First-principles data

Within r2SCAN+D3(BJ), ZrVAs2 in P63mc (remark: not the ground state) is found to have a density of states within about 0.2 eV of the Fermi level of 0.639 states/eV per atom, a spin polarisation near the Fermi level of 34.40 % and a largest spin moment on one atom of 2.109 μB.
cubic Ra₂ScBiO₆ in No. 225 was studied in PET-MAD-S 1.6 (machine-learned potential), where its bulk modulus equals 122 GPa.
Within DFT (LDA), triclinic HfS₂BrCl in No. 1 (remark: doubtful: it includes the strain energy of another functional's geometry) is found to have an energy of formation of -1.50 eV per atom.
orthorhombic LaYGaAl in No. 38 was studied in MACE-MPA-0 (machine-learned potential), where its volume equals 26.8 Å³ per atom.
NbNi2Ga in P4/mmm was studied in SevenNet-0 (machine-learned potential), where its energy of formation equals -0.28 eV per atom.
Within DFT-r2SCAN, cubic MgCu₂Cd in No. 225 is found to have a bulk modulus of 92 GPa.
delta-Al₃Ni₂ (uniaxial strain ∥ [112̄0]: -3%) was studied in MACE-MPA-0 (machine-learned potential), where its energy relative to the unstrained cell equals 8.214 meV/atom and its uniaxial stress, positive in tension equals -6.213 GPa.
Within r2SCAN+D3(BJ), MgCd3At8 in I-42m is found to have a computed band gap of 1.85 eV.